Computed values

formula & system & method & remark & ⁶⁷Zn quadrupolar coupling constant C_Q [MHz] & EFG asymmetry parameter η \\
\hline
melt-quenched amorphous InGaZnO$_{4}$ (quench rate 3 K/ps) & Zn atom (bonded to 4 O; 3.59 Å from the defect) at interstitial H (charge -1; as H on metal; nearest metals Zn at 1.6 Å, Ga at 2.0 Å, Zn at 2.2 Å, Zn at 2.8 Å and Ga at 2.9 Å) & DFT (r2SCAN) & such values missed their lab check; a learned potential made the glass; usually not the lowest form at this charge & -17.7 & 0.82 \\